## silicon-I, point defect Ti_i, global-minimum configuration found for each charge state
HSE results
lowest principal value of the elastic dipole (positive if it expands the crystal) (charge +2, Fermi level at the valence band top): 6.5 eV
middle principal value of the elastic dipole (positive if it expands the crystal) (charge +2, Fermi level at the valence band top): 6.5 eV
highest principal value of the elastic dipole (positive if it expands the crystal) (charge +2, Fermi level at the valence band top): 7.1 eV

## normal spinel magnesium aluminate, point defect Na_Al, under the most favourable growth conditions for the dopant, Δμ_Na = -2.29 eV and Δμ_Al = -6.77 eV relative to the elemental phases
r2SCAN with HSE06 band edges results
remark: not converged with the cell's size; not checked against measurements
formation energy with Fermi level at valence band top (charge -2): 8.43 eV
formation energy with Fermi level in mid gap: 1.25 eV

## bond scission of adsorbed C2H2 that gives CHC* and H* on iridium (111)
harmonic transition-state theory on RPBE//rev-vdW-DF2 results
log10 of the forward rate constant in s⁻¹ (200 °C): 0.0
log10 of the forward rate constant in s⁻¹ (300 °C): 2.4
log10 of the forward rate constant in s⁻¹ (400 °C): 4.1
log10 of the backward rate constant in s⁻¹ (300 °C, per site at unit coverages): 6.1
log10 of the reaction probability per collision from the gas (300 °C): 0.0

## β-Ga2O3 (C2/m) with substitutional Ce_Ga at a concentration of 1.6×10²¹ cm⁻³ (4.17% of Ga sites), neutral dopants periodically arranged on C_s sites with 6-fold oxygen coordination, undoped lattice constants from r2SCAN, SOC omitted
r²SCAN results
remark: the same calculation in HSE06 missed its lab check; dopant states pin the Fermi level, so the carrier count is an estimate
Fermi level above the valence band edge: 3.692 eV
rise of the absorption edge: 0.733 eV

## a-InGaZnO (In:Ga:Zn = 1:1:2), O atom (bonded to 2 In, 1 Ga and 1 Zn at 1.91 to 2.32 Å), defect-free, melt-quenched sample 1
LAK on r2SCAN geometries results
remark: such values missed their lab check; a learned potential made the glass
quadrupole coupling C_Q of ¹⁷O: -1.87 MHz

## reaction RuOF4(g) + 2 H2O(g) → Ru(s) + 3/2 O2(g) + 4 HF(g)
optB88-vdW//rev-vdW-DF2 results
remark: this method missed its lab check, putting depositions too far uphill
electronic reaction energy: 2.79 eV
reaction free energy with each gas at 1 bar (200 °C): 1.06 eV
reaction free energy with each gas at 1 bar (300 °C): 0.73 eV
reaction free energy with each gas at 1 bar (400 °C): 0.40 eV

## m-zirconium dioxide, point defect Fe_Zr, charge 0, spin 2, about C1 symmetry, nucleus: O with 3 Zr at 2.10 to 2.20 Å and 1 Fe at 2.31 Å, 2.31 Å from the atom with the most spin
DD-PBE0 on HSE06 geometries results
remark: the ground state is unsure
isotropic ¹⁷O hyperfine coupling a: -9.61 MHz
axial ¹⁷O hyperfine coupling b (A∥ = a + 2b): -2.82 MHz
quadrupole coupling eQVzz/h of ¹⁷O: -1.28 MHz
net spin on the atom (in its Voronoi cell): 0.055 electrons

## InGaZnO4 with an amorphous structure, O atom (bonded to 2 Ga and 1 Zn; 2.82 Å from the defect) at interstitial H (charge -1; as a hydroxyl; nearest metals Zn at 2.4 Å, Ga at 2.5 Å, Ga at 2.7 Å, Zn at 2.9 Å and Zn at 2.9 Å)
LAK on r2SCAN geometries results
remark: such values missed their lab check; a learned potential made the glass; it may ionize in a larger cell; metals trap two of the electrons, and in HSE06 such forms are almost never as stable as charge +1
quadrupole coupling C_Q of ¹⁷O: 3.82 MHz

## bare monoclinic HfO2(-111), ordered monolayer of the phosphonic acid C11H25O4P (R-PO(OH)2 → RPO3H* + H*, R = 11-hydroxyundecyl, H* on a surface anion), 2.29 molecules per nm², 1 per cell
rev-vdW-DF2 results
remark: protons moved, so the layer isn't quite the equation's product
number of gauche bonds in the tails: 0 per cell
mean number of bonds to the surface: 3 per molecule
mean bond length from the molecule's O to the surface's Hf: 2.17 Å

## two CsCl-type RuAl(110) electrodes joined by 3.2 Cl atoms per nm², written bottom/top, parallel close-packed rows
RPBE results
remark: the same calculation in r2SCAN missed its lab check; an idealized interface
work of separation (at the weakest cut): 2.22 J/m²

## AlN (wurtzite), B content 4.17% of cation sites, ε = -1% (biaxial), (0001) film, Al46B2N48 SQS supercell, collective wurtzite-to-wurtzite inversion via the layered-hexagonal geometry
r²SCAN results
spontaneous polarization (half the charge switched along c): 141.6 μC/cm²

## V_O + F near the interface of a-HfO2 on a-InGa3Zn2O8, 6.3 Å deep in a-InGa3Zn2O8, measured from interface 1
HSE results
remark: one site in one model; a nearby site is lower; a lower state of another sort isn't counted; a lower structure may be missing; includes a wider rearrangement of the stack; not checked against measurements
binding energy (positive if bound) relative to a free F atom (Fermi level at the VBM of amorphous InGa3Zn2O8): 3.73 eV
binding energy (positive if bound) relative to a free F atom (Fermi level at mid-gap of amorphous InGa3Zn2O8): 5.16 eV

## LuAg4 (I4/m, no. 87), DFT-r2SCAN optimised crystal structure
PBEsol + Boltzmann transport with a constant mean free path results
remark: the same calculation in r2SCAN missed its lab check
apparent carrier density from the size of the mean Hall coefficient at 295 K: 3.04 ×10²² cm⁻³
Hall mobility at 295 K per nm of mean free path: 1.32 cm²/(V s)

## anatase (titanium dioxide), point defect Cu_Ti, global-minimum configuration found for each charge state
HSE results
remark: an unsure charge correction; the supercell may bias an open shell's anisotropy; not checked against measurements
change in formation energy at a hydrostatic volume change of +1.5% (charge -2, Fermi level at the valence band top): -72 meV
change in formation energy at +2% biaxial strain in the (001) plane (charge -2, Fermi level at the valence band top): -204 meV
change in formation energy at +1% strain under uniaxial stress along [100] (charge -2, Fermi level at the valence band top): -39 meV

## 4H-silicon carbide, Be_Si-O_i, polytype 4H, total charge Q = -2, local symmetry Cs
RPBE at r2SCAN's lattice results
bond length O-C (at the defect): 1.427 Å
bond length Be-O (at the defect): 1.542 Å

## the (21-31) twin boundary in WC-type MoP
LAK + Landauer transport results
remark: the same calculation in r2SCAN missed its lab check on pure metals' clean boundaries
specific resistance: 1.94 fΩ m²
mean electron reflection probability: 54.2 %
Landauer conductance per area: 0.2788 ×10¹⁵ S/m²